Simulation summary

We ran r2SCAN+rVV10//rev-vdW-DF2 on the reaction Ru(dmpd)2* → Ru(dmpd)* + dmpd* on Ru(0001) precovered with 1.3 dmpd per nm² (1.59 nm² cell, dmpd: 2,4-dimethylpentadienyl) (remark: the same calculation in rev-vdW-DF2 missed its lab check on clean surfaces' barriers; the saddle is mainly another motion than the bond's breaking) and found that its energy barrier for the surface reaction from the adsorbed initial state is 1.16 eV.

When Mo(CH2CHCHCH2)3* → Mo(CH2CHCHCH2)2(CH2CHCCH2)* + H* on Mo(110) precovered with 9.1 NH/nm² (1.75 nm² cell) is calculated with RPBE//rev-vdW-DF2 (remark: an adsorbed state may be short-lived; the layer has a lower arrangement that the search missed; the reactant is unbound in this method, so this means little), the energy barrier for the surface reaction from the adsorbed initial state is 0.80 eV.

When splitting of surface-bound Ir(C2H4)2(acac) into Ir(C2H4)2* and acac* at Ir(100) (acac: acetylacetonate) is calculated with RPBE//rev-vdW-DF2 (remark: it probably has a faster way to split; DFT didn't follow the whole path), the energy barrier for the surface reaction from the adsorbed initial state is 0.21 eV and the apparent activation barrier, referenced to the gas-phase reactant is -0.46 eV.